formula & theory & remark & diffusion barrier of the Zn_RuV_Ru pair along [1$\bar{1}$00] [eV] & diffusion barrier of the Zn_RuV_Ru pair along [22$\bar{4}$$\bar{3}$] [eV] & Zn interstitial/interstitialcy migration energy, [1$\bar{1}$00] direction [eV] & Zn interstitial/interstitialcy migration energy, [22$\bar{4}$$\bar{3}$] direction [eV] \\
\hline
grain-boundary diffusion of Zn along the (11$\bar{2}$4)[1$\bar{1}$00] symmetric tilt boundary of hcp Ru & r²SCAN & this method missed its lab check & 1.63 & 1.67 & 2.19 & 1.86 \\